First-principles data

r2SCAN+rVV10 gives a film of ruthenium aluminide (110) on lead tungstate (001) a vertical distance across the interface of 1.40 Å.

r2SCAN+rVV10 with HSE06 band edges gives a Pm-3m nickel monoaluminide (111)/Pa-3 SrN₂O₆(111) stack (remark: this method failed a lab check: a barrier's change between two metals on one substrate) a Schottky barrier Φn of 1.51 eV and a Schottky barrier Φp of 4.27 eV.

a dielectric-dependent hybrid with spin–orbit coupling predicts that the β-Ga₂O₃/β-Al₁.₂₅Ga₀.₇₅O₃ heterojunction on a (010) β-Al₀.₇₅Ga₁.₂₅O₃ substrate (remark: this method failed a lab check: barrier for holes) has a VBO (β-Ga₂O₃ − β-Al₁.₂₅Ga₀.₇₅O₃) of 0.067 eV.

r2SCAN with HSE06 band edges predicts that trichromium silicide/germanium(111) has a Schottky barrier Φn of 0.60 eV and a Schottky barrier Φp of 0.05 eV.

r2SCAN+rVV10 gives I41/a CaWO4(001) on Pnma LaBO3(101) a work of interfacial separation of 0.93 J/m^2, a closest atomic contact across the interface of 2.43 Å and an interface dipole barrier of 1.29 eV.

r2SCAN with hybrid band edges gives the amorphous Mg₂Y₂O₅–gallium nitride interface (remark: a learned potential made the glass; this method failed a lab check: barrier for electrons) a conduction-edge offset (Mg₂Y₂O₅ relative to GaN) of 1.231 eV.

HSE06 with r2SCAN's spin-orbit shift predicts that In2Se3-tet/PtTeS bilayer (remark: unreliable, as it has next to no gap) has a calculated bandgap of PtTeS of 1.230 eV and a calculated bandgap of In₂Se₃-tet of 1.504 eV.

r2SCAN meta-GGA gives crystalline Ir₃Au/amorphous zirconia, with 4.5 O/nm² at the interface (remark: a learned potential made the glass; this method failed its lab check) a metal gate effective work function of 5.600 eV.